Simulation summary

(100)-oriented Hf$_{2}$WSi$_{2}$ surface in P4/mbm, no. 127, 6.6 Å thick by r²SCAN -> mean nearest-neighbour distance 2.572 angstrom, film thickness (nucleus to nucleus) 5.343 angstrom, smallest interatomic separation 2.471 angstrom